{"compound": "amorphous InGaZnO4 (cooled at 3 K/ps)", "system": "O atom (bonded to 1 In and 2 Ga at 1.86 to 2.11 Å), defect-free, quenched sample 3", "method": "r2SCAN", "remark": "such values missed their lab check; a learned potential made the glass", "quadrupole coupling C_Q of ¹⁷O [MHz]": 4.85, "field-gradient asymmetry η": 0.29}